Simulation summary

Formula; Space group; Functional; R2SCAN gap with the coupling [eV]
LiTlS2; I-42d; r²SCAN+SOC; 1.59